Calculated properties

| formula | symmetry | system | method | volume per atom [Å3/atom] |
|---|---|---|---|---|
| PtSiCSn | P3m1 | under 12 GPa | PET-OMat-S (machine-learned potential) | 15.3 |